Relaxed structures from a DFT study of SiH3CH3 adsorbed on Si-terminated C54-TiSi2(111) precovered with 3.7 N(CH3)2 per nm²

They can include metastable forms and reference structures, such as a clean host or a free molecule. Learned potentials proposed many of the starting structures, and made any amorphous part.

A slab (C11H36N5Si49Ti24), relaxed in rev-vdW-DF2 with the first 30 atoms held:
125
Lattice="11.8869 0 0 -3.2621 11.4608 0 0 0 27.5" pbc="T T F"
Si 0.07 2.651 6
Si 6.014 2.651 6
Si 2.945 6.471 6
Si 8.889 6.471 6
Si -0.123 10.292 6
Si 5.82 10.292 6
Si 3.042 1.896 6.934
Si 8.986 1.896 6.934
Si -0.026 5.716 6.934
Si 5.917 5.716 6.934
Si 2.849 9.536 6.934
Si 8.792 9.536 6.934
Ti 5.072 0.384 7.256
Ti 11.016 0.384 7.256
Ti 2.004 4.204 7.256
Ti 7.947 4.204 7.256
Ti -1.065 8.024 7.256
Ti 4.879 8.024 7.256
Ti -0.968 3.448 8.19
Ti 4.975 3.448 8.19
Ti 1.907 7.269 8.19
Ti 7.85 7.269 8.19
Ti -1.162 11.089 8.19
Ti 4.782 11.089 8.19
Si 1.062 1.936 8.512
Si 7.005 1.936 8.512
Si 3.937 5.757 8.512
Si 9.88 5.757 8.512
Si 0.868 9.577 8.512
Si 6.812 9.577 8.512
Si 3.999 1.212 9.45
Si 6.856 5.024 9.445
Si 3.797 8.838 9.445
Si 9.929 1.201 9.453
Si 0.915 5.014 9.453
Si -2.15 8.85 9.454
Si 2.924 3.456 9.741
Si 8.866 3.457 9.72
Si -0.143 7.265 9.703
Si 5.798 7.279 9.741
Si 2.735 11.093 9.711
Si 8.662 11.098 9.735
Si -0.223 10.342 10.539
Si -0.05 2.726 10.571
Si 5.905 2.702 10.585
Si 2.839 6.543 10.56
Si 8.764 6.509 10.573
Si 5.7 10.365 10.565
Ti 1.995 1.176 11.127
Ti 7.937 1.198 11.134
Ti 4.864 5.002 11.12
Ti 1.804 8.826 11.094
Ti 7.73 8.805 11.113
Ti -1.078 5.03 11.151
Ti 4.988 0.415 11.875
Ti 7.819 4.195 11.896
Ti -1.163 8.028 11.869
Ti 10.912 0.39 12.003
Ti 1.921 4.193 12.006
Ti 4.773 8.026 12.002
Si -2.254 10.316 12.146
Si 3.995 2.699 12.195
Si 9.873 2.759 12.232
Si 6.842 6.51 12.202
Si 0.873 6.564 12.189
Si 3.74 10.396 12.209
Si 0.311 2.375 12.921
Si 3.184 6.185 12.912
Si 6.065 10.001 12.912
Si 0.063 10.21 12.898
Si 9.118 6.34 13.119
Si 6.272 2.492 13.181
N 1.16 3.434 14.122
N 3.946 7.31 14.107
N 6.914 11.055 14.117
H 2.313 8.669 14.224
H 8.579 0.976 14.326
H -0.422 4.836 14.312
H 2.619 1.923 14.467
H 5.449 5.87 14.523
H 8.388 9.553 14.452
H -0.678 7.435 14.679
C 9.374 0.52 14.93
H 4.797 0.736 14.88
N 6.318 2.188 14.911
C 0.363 4.377 14.925
N 9.321 6.505 14.861
C 3.088 8.234 14.87
C 2.135 2.754 14.999
C 4.911 6.684 15.029
C 7.898 10.378 14.986
H 7.941 3.478 15.219
H 10.021 1.322 15.326
H 2.917 3.468 15.314
H 1.018 5.173 15.319
H 3.7 9.056 15.28
H 8.672 11.099 15.303
H 7.477 5.654 15.369
C -1.46 7.248 15.435
H 5.645 7.437 15.364
C 5.48 1.226 15.592
H 2.601 7.705 15.711
C 7.208 2.902 15.802
H -0.113 3.857 15.779
C 8.317 6.169 15.847
H -1.789 8.23 15.83
H 5.65 11.448 15.784
H 1.63 2.355 15.9
H 4.392 6.273 15.917
H 7.398 9.972 15.888
H -0.363 10.579 15.909
H 6.088 0.435 16.076
H -1.004 6.689 16.275
H 4.872 1.71 16.385
H 7.929 7.078 16.352
H 7.76 2.201 16.459
H 6.656 3.601 16.464
H 8.732 5.508 16.633
C -0.487 10.679 17
H 2.889 0.281 17.26
H -1.512 10.374 17.256
H 0.622 8.186 17.571
H 2.162 10.046 17.597
Si 0.765 9.63 17.925
H 0.577 9.765 19.401

A slab (C11H36N5Si49Ti24), relaxed in rev-vdW-DF2 with the first 30 atoms held:
125
Lattice="11.8869 0 0 -3.2621 11.4608 0 0 0 27.5" pbc="T T F"
Si 0.07 2.651 6
Si 6.014 2.651 6
Si 2.945 6.471 6
Si 8.889 6.471 6
Si -0.123 10.292 6
Si 5.82 10.292 6
Si 3.042 1.896 6.934
Si 8.986 1.896 6.934
Si -0.026 5.716 6.934
Si 5.917 5.716 6.934
Si 2.849 9.536 6.934
Si 8.792 9.536 6.934
Ti 5.072 0.384 7.256
Ti 11.016 0.384 7.256
Ti 2.004 4.204 7.256
Ti 7.947 4.204 7.256
Ti -1.065 8.024 7.256
Ti 4.879 8.024 7.256
Ti -0.968 3.448 8.19
Ti 4.975 3.448 8.19
Ti 1.907 7.269 8.19
Ti 7.85 7.269 8.19
Ti -1.162 11.089 8.19
Ti 4.782 11.089 8.19
Si 1.062 1.936 8.512
Si 7.005 1.936 8.512
Si 3.937 5.757 8.512
Si 9.88 5.757 8.512
Si 0.868 9.577 8.512
Si 6.812 9.577 8.512
Si 3.999 1.212 9.449
Si 6.855 5.024 9.445
Si 3.796 8.838 9.446
Si 9.929 1.201 9.453
Si 0.916 5.015 9.453
Si -2.151 8.85 9.454
Si 2.924 3.457 9.742
Si 8.865 3.456 9.719
Si -0.143 7.265 9.702
Si 5.798 7.28 9.742
Si 2.734 11.094 9.71
Si 8.663 11.099 9.737
Si -0.226 10.34 10.536
Si -0.049 2.727 10.572
Si 5.904 2.702 10.585
Si 2.841 6.544 10.561
Si 8.762 6.511 10.571
Si 5.7 10.366 10.564
Ti 1.995 1.176 11.128
Ti 7.937 1.198 11.134
Ti 4.865 5.002 11.122
Ti 1.801 8.826 11.094
Ti 7.729 8.806 11.116
Ti -1.08 5.032 11.15
Ti 4.987 0.416 11.873
Ti 7.818 4.193 11.895
Ti -1.16 8.03 11.867
Ti 10.912 0.391 12.003
Ti 1.921 4.193 12.008
Ti 4.772 8.027 12.003
Si 3.994 2.699 12.195
Si 9.874 2.759 12.23
Si 6.841 6.51 12.204
Si 0.875 6.563 12.183
Si -2.257 10.315 12.154
Si 3.736 10.396 12.208
Si 0.314 2.372 12.923
Si 3.186 6.184 12.914
Si 6.058 10.008 12.911
Si 0.059 10.221 12.895
Si 9.124 6.32 13.104
Si 6.272 2.49 13.182
N 1.16 3.434 14.124
N 3.938 7.314 14.112
N 6.904 11.06 14.118
H 2.297 8.663 14.218
H 8.575 0.988 14.323
H -0.428 4.829 14.314
H 2.626 1.929 14.47
H 5.451 5.886 14.533
H 8.371 9.554 14.458
H -0.624 7.388 14.622
N 9.355 6.51 14.843
C 9.366 0.53 14.928
H 4.794 0.744 14.889
N 6.317 2.194 14.914
C 0.36 4.373 14.926
C 3.072 8.235 14.868
C 2.139 2.759 15
C 4.904 6.695 15.037
C 7.88 10.379 14.992
H 7.926 3.503 15.217
H 10.015 1.329 15.326
H 2.918 3.476 15.315
H 1.012 5.173 15.319
H 3.678 9.064 15.275
H 8.655 11.096 15.316
H 7.507 5.691 15.388
C -1.428 7.288 15.372
H 5.631 7.453 15.377
C 5.465 1.249 15.602
H 2.583 7.709 15.71
H -1.744 8.312 15.656
H 8.899 -0.001 15.782
C 7.195 2.926 15.802
H -0.113 3.852 15.781
C 8.346 6.23 15.842
H 1.637 2.357 15.902
H 4.385 6.277 15.922
H 7.373 9.972 15.89
H -0.718 10.954 15.947
H 6.063 0.467 16.115
H -1.001 6.806 16.274
H 7.954 7.164 16.297
H 4.844 1.749 16.373
H 7.75 2.238 16.47
H 6.632 3.627 16.453
H 8.757 5.609 16.663
H 0.507 9.264 17.178
Si -0.385 10.457 17.316
H -2.508 9.222 17.776
H 3.635 0.063 18.038
C -1.945 10.025 18.272
H -2.605 10.902 18.353
H -1.701 9.69 19.29

A slab (C11H36N5Si49Ti24), relaxed in rev-vdW-DF2 with the first 30 atoms held:
125
Lattice="11.8869 0 0 -3.2621 11.4608 0 0 0 27.5" pbc="T T F"
Si 0.07 2.651 6
Si 6.014 2.651 6
Si 2.945 6.471 6
Si 8.889 6.471 6
Si -0.123 10.292 6
Si 5.82 10.292 6
Si 3.042 1.896 6.934
Si 8.986 1.896 6.934
Si -0.026 5.716 6.934
Si 5.917 5.716 6.934
Si 2.849 9.536 6.934
Si 8.792 9.536 6.934
Ti 5.072 0.384 7.256
Ti 11.016 0.384 7.256
Ti 2.004 4.204 7.256
Ti 7.947 4.204 7.256
Ti -1.065 8.024 7.256
Ti 4.879 8.024 7.256
Ti -0.968 3.448 8.19
Ti 4.975 3.448 8.19
Ti 1.907 7.269 8.19
Ti 7.85 7.269 8.19
Ti -1.162 11.089 8.19
Ti 4.782 11.089 8.19
Si 1.062 1.936 8.512
Si 7.005 1.936 8.512
Si 3.937 5.757 8.512
Si 9.88 5.757 8.512
Si 0.868 9.577 8.512
Si 6.812 9.577 8.512
Si 3.999 1.212 9.45
Si 6.856 5.024 9.445
Si 3.797 8.838 9.446
Si 9.929 1.201 9.453
Si 0.916 5.014 9.453
Si -2.151 8.85 9.454
Si 2.924 3.457 9.741
Si 8.865 3.457 9.72
Si -0.143 7.265 9.703
Si 5.798 7.28 9.742
Si 2.735 11.093 9.71
Si 8.662 11.098 9.735
Si -0.223 10.342 10.539
Si -0.05 2.726 10.57
Si 5.904 2.702 10.584
Si 2.84 6.544 10.561
Si 8.764 6.51 10.573
Si 5.701 10.366 10.565
Ti 1.995 1.176 11.126
Ti 7.937 1.198 11.133
Ti 4.865 5.003 11.122
Ti 1.803 8.826 11.095
Ti 7.73 8.806 11.113
Ti -1.078 5.031 11.151
Ti 4.987 0.415 11.873
Ti 7.819 4.195 11.895
Ti -1.162 8.028 11.869
Ti 10.912 0.392 12.001
Ti 1.922 4.193 12.008
Ti 4.773 8.027 12.003
Si -2.256 10.316 12.147
Si 3.996 2.699 12.196
Si 9.873 2.76 12.232
Si 6.842 6.51 12.204
Si 0.873 6.563 12.188
Si 3.74 10.397 12.208
Si 0.31 2.376 12.92
Si 3.184 6.186 12.914
Si 6.065 10.004 12.913
Si 0.06 10.214 12.899
Si 9.122 6.329 13.115
Si 6.276 2.488 13.179
N 1.162 3.429 14.123
N 3.94 7.313 14.113
N 6.913 11.059 14.117
H 2.306 8.669 14.22
H 8.577 0.979 14.325
H -0.417 4.835 14.318
H 2.617 1.913 14.464
H 5.447 5.879 14.53
H 8.388 9.559 14.453
H -0.671 7.439 14.658
C 9.373 0.526 14.928
H 4.805 0.724 14.854
N 6.322 2.175 14.907
C 0.367 4.371 14.928
N 9.336 6.498 14.856
C 3.079 8.239 14.869
C 2.134 2.743 14.999
C 4.907 6.691 15.036
C 7.899 10.387 14.986
H 7.936 3.471 15.232
H 10.02 1.33 15.322
H 2.917 3.453 15.318
H 1.025 5.164 15.326
H 3.69 9.064 15.276
H 8.675 11.109 15.296
H 7.493 5.649 15.373
C -1.454 7.266 15.416
H 5.638 7.445 15.372
C 5.467 1.223 15.579
H 2.59 7.712 15.712
C 7.196 2.896 15.808
H -0.11 3.849 15.782
C 8.332 6.172 15.846
H -1.791 8.256 15.782
H 5.651 11.456 15.785
H 1.628 2.343 15.899
H 4.388 6.276 15.923
H 7.402 9.984 15.891
H 6.062 0.437 16.091
H 0.001 10.842 16.168
H 4.84 1.717 16.349
H -0.996 6.731 16.272
H 7.941 7.085 16.341
H 7.741 2.2 16.475
H 6.633 3.597 16.458
H 8.748 5.519 16.639
H -1.48 10.371 17.03
C -0.39 10.481 17.131
H 0.033 9.481 17.313
H 2.756 1.557 18.269
Si 3.283 0.185 18.543
H 4.758 0.284 18.752
H -0.597 11.16 19.813
